First-principles data

compound & space group & case & theory & remark & result \\
\hline
Si2H6 adsorbed on Si-terminated tetragonal WSi2(112) precovered with 12.9 O per nm² & - & 1.24 nm² cell & r²SCAN+rVV10//rev-vdW-DF2 & the same calculation in rev-vdW-DF2 missed its lab check on clean surfaces; the surface itself rearranges; may include a further rebuilding of the surface & energy of adsorption (negative = exothermic) -0.66 eV \\
bare h-La2O3(0001) & - & Cl atom (bonded to Hf) of intact adsorbed HfCl4, adsorbed at an areal density of 0.83/nm² & r²SCAN ΔSCF on r²SCAN+rVV10 geometries & not checked against measurements & ΔBE_initial(Cl 2p3/2) vs. Cl bonded to Hf in HfCl4(g) -1.81 eV \\
α-cristobalite SiO2(101) slab with 4.9 single Si–OH groups per square nanometer of surface & - & reaction O-SiHMe(OEt)* + H2O → O-SiHMe(OH)* + EtOH (co-reactant's ligand exchange; following O-H* + SiHMe(OEt)2 → O-SiHMe(OEt)* + EtOH; the grafted Si is bonded to one O of the surface), A_cell = 1.63 nm² & r²SCAN+rVV10 & - & ZPE contribution to E_a (from the adsorbed state) -0.08 eV; change in zero-point energy from the separated reactants to the transition state 0.04 eV; zero-point energy correction to the adsorption energy before reaction 0.12 eV; zero-point energy correction to the reaction energy (separated reactants to separated products) 0.10 eV \\
adsorbate-free Cu(111) & - & one impact of a neutral 50 eV Ar atom, incident angle 55° (0° = normal), undeflected path 1.26 Å from one Cu and 0.38 Å from a second, both in the top layer, sample at 0 K, depths referenced to the topmost host atom, negative outward & r²SCAN molecular dynamics & one trajectory, not a mean & distance of the incident particle from the nearest target atom 0.8 fs into the simulation 3.99 angstrom; distance of the incident particle from the nearest target atom 5 fs into the simulation 3.55 angstrom; distance of the incident particle from the nearest target atom 9.2 fs into the simulation 3.18 angstrom; distance of the incident particle from the nearest target atom 13.4 fs into the simulation 2.90 angstrom; distance of the incident particle from the nearest target atom 17.6 fs into the simulation 2.63 angstrom; distance of the incident particle from the nearest target atom 21.8 fs into the simulation 2.09 angstrom \\
gas-phase dissociative ionization e⁻ + SiMe3(nBu) → SiMe3 + nBu⁺ (rearranged) + 2 e⁻ & - & - & CCSD(T)//ωB97X-D3(BJ) & not checked against measurements & thermochemical threshold E_th(0 K) 10.97 eV \\
ZnCl2 in its bulk form & Pna21 & etch reaction ZnCl2(s) + 2 PEt3(g) → ZnCl2(PEt3)2(g) & r²SCAN+rVV10 & - & overall reaction energy per removed atom -0.87 eV \\
amorphous In-Zn-O with In:Zn = 2:1 & - & In atom (neighbours O at 2.03, 2.09, 2.13, 2.29 and 2.35 Å; nearest metal In at 3.13 Å; 2.31 Å from the defect) at an O vacancy (charge +2; the missing O was bonded to 3 In; nearest metals In at 2.0 Å, In at 2.3 Å, Zn at 3.3 Å, In at 3.3 Å and In at 3.6 Å) & LAK on r²SCAN geometries & such values missed their lab check, which had only other elements; a learned potential made the glass; the structure isn't a minimum in HSE06; includes a lasting rearrangement of the glass & C_Q(¹¹⁵In) 412 MHz; EFG asymmetry parameter η 0.66 \\
α-quartz GeO2 & P3121, no. 152 & complex of an oxygen vacancy and yttrium on the germanium site, charge 0, spin 1/2, about C1 symmetry, nucleus: O with 2 Ge at 1.75 to 1.77 Å, 1.77 Å from the atom with the most spin & HSE06 hybrid DFT & this charge is never the stable one & integrated p spin density inside the atomic PAW sphere 0.073 electrons \\
cubic ZrC & Fm-3m, no. 225 & manganese interstitial defect & r2SCAN meta-GGA & not checked against measurements & Mn defect formation energy (reference: elemental bulk Mn) 5.63 eV \\
theta-Al2O3 & C2/m, no. 12 & complex of nitrogen on the oxygen site and magnesium on the aluminum site, charge +1, spin 1/2, on the O site with 3 Al at a mean 1.83 Å and the Al site with 6 O at a mean 1.93 Å, about C1 symmetry, nucleus: Mg with 5 O at 1.94 to 2.08 Å, part of the defect, 2.75 Å from the atom with the most spin & DD-PBE0 on HSE06 geometries & - & ²⁵Mg quadrupolar coupling constant C_Q 15.4 MHz; Voronoi spin population of the atom 0.009 electrons \\
amorphous Ga-Zn-O with Ga:Zn = 2:1 & - & O atom (bonded to 2 Ga and 1 Zn; 3.30 Å from the defect) at interstitial H (charge +1; as a hydroxyl; nearest metals Ga at 2.5 Å, Ga at 2.6 Å, Ga at 2.7 Å, Zn at 2.9 Å and Ga at 2.9 Å) & r2SCAN meta-GGA & not checked against measurements; a learned potential made the glass; includes a lasting rearrangement of the glass; without the cell's charged background, about 0.2 eV higher per unit of positive charge; with the core hole its sign may differ & O 1s binding energy shift in the initial-state approximation, relative to the O mean in the pristine film 0.28 eV; initial-state ΔBE(O 1s) vs. the same atom without the defect 0.12 eV \\
amorphous In-Ga oxide (In:Ga = 2:1) & - & O atom (neighbours Ga at 2.01 Å (which has 5 O), In at 2.14 Å (5 O), In at 2.15 Å (6 O), In at 2.37 Å (6 O)), defect-free, quenched sample 4, 1 eV broadening, energy scale calibrated to ZnO's measured peak & r²SCAN with half a core hole & such values missed their lab check; a learned potential made the glass & oxygen K-edge XAS onset (0.25 Mb cross-section threshold) 531.74 eV; center of gravity of the O K-edge absorption from 528 to 548 eV 538.82 eV; O K-edge XAS peak position (1st of 3 peaks) 534.2 eV; O K-edge XAS peak position (peak 2 of 3) 537.2 eV; O K-edge XANES peak position (peak 3 of 3) 540.6 eV \\
reaction AlH3(N(CH3)3)* → AlH3* + N(CH3)3* on Al-terminated Al3Ti(110) precovered with 10.0 Cl per nm² & - & slab cell with a surface area of 1.4 nm² & RPBE//rev-vdW-DF2 & the layer has a lower arrangement that the search missed; the barrier may be too high, as the path starts above the reactants' lowest state; the saddle has no imaginary mode on a rigid slab; the surface itself rearranges; the layer rearranges into a higher form than its reference, and a lower one may exist; may include a further rebuilding of the surface & transition-state energy relative to the gas-phase reactant 2.02 eV; difference in gas-referenced transition-state energy between the covered and clean surfaces (covered − clean) 2.19 eV \\
β-Si3N4(0001) terminated with 6.0 NH2/nm² and 6.0 NH/nm² & - & etch step (*N)2(*NH)SiF + HF(g) → (*N)2SiF2···*NH2 (HF adding across the Si-N back bond (to *NH), with a neighbouring group of the surface as the proton's relay), 1.50 nm² slab cell & ωB97M-V//r²SCAN+rVV10 with a CCSD(T) cluster correction & r2SCAN+rVV10 missed its lab check on barriers; a higher saddle may lie on the way; other bonds change too & ΔE‡ relative to the adsorbed state 1.49 eV; E_TS − E_separated reactants 0.85 eV \\
initially bare a-InGaZnO4 with 7.7 HBr adsorbed per nm² & - & 1.16 nm² slab cell & r²SCAN+rVV10 & a rebuilt layer, which a real surface needn't reach; from a provisional projection; one patch of a glass that a learned potential made & mean ICOHP of the intact back bonds to Ga, In, Zn before the modification (surface O bonded to 1 H of the added atoms) -4.34 eV \\
MoS2 & - & recoiling Mo atom, 2H polytype, bonded to 6 S, 150-atom cell at 0 K, at r2SCAN+rVV10's lattice, kicked about 3° off [0001], 48° from pointing at a bonded neighbour, on a line that passes 0.2 Å from the S atom 4.7 Å ahead, one trajectory after a recoil of 15.7 eV & PBEsol on r²SCAN geometries & not checked against measurements & excess potential energy ΔE_pot over the pristine lattice at the trajectory's highest-energy snapshot 11.83 eV \\